First-principles data

With r²SCAN, we obtain for an extra Cl atom in amorphous Ta4N5 (in one cell, at the most stable site, with nearby atoms Ta 2.41, Ta 2.74, Ta 2.81, Ta 2.99 Å away) (remark: a most stable site has a host atom moved to another place, and a lower one may have been missed; a learned potential made the glass) a lowest of the three Cl vibrational frequencies with host atoms fixed of 186 1/cm, a frequency of the second-lowest of the three chlorine vibrational modes with the host held fixed of 211 1/cm and a ν_max of the three Cl modes (host fixed) of 319 1/cm.